Calculated properties

WC predicts that Al substituting for O in tetragonal BaO2 [I4/mmm] (1 in 32) has a calculated largest gap near E_F of 1.885 eV and a calculated gap between the highest occupied and lowest unoccupied levels of 0.000 eV.